Simulation summary

| formula | space group | functional | average volume per atom [Å³/atom] |
|---|---|---|---|
| Ca2Au5Si (calcium gold silicide) | #107 | DFT (r2SCAN) | 23.2 |
| SrScIn4O8 (strontium scandium indium oxide) | #160 | DFT (r2SCAN) | 14.5 |
| intermetallic NiCu2 | #12 | DFT (r2SCAN) | 11.1 |
| BaSrMgSn | F-43m | DFT (r2SCAN) | 36.3 |
| K3ThPa2O9 | P-3m1 | DFT (r2SCAN) | 17.1 |
| MgZr3O | Pm-3m | DFT (r2SCAN) | 18.3 |
| Y5NiS4 (yttrium nickel sulfide) | #12 | DFT (r2SCAN) | 21.5 |
| intermetallic Mg3CrRh4 | #123 | DFT (r2SCAN) | 14.4 |